First-principles data

formula	symmetry	method	total DOS at the Fermi energy calculated with SOC [per eV per atom]
intermetallic YFe$_{4}$Sn$_{6}$	I-42m, #121	DFT-r2SCAN	0.38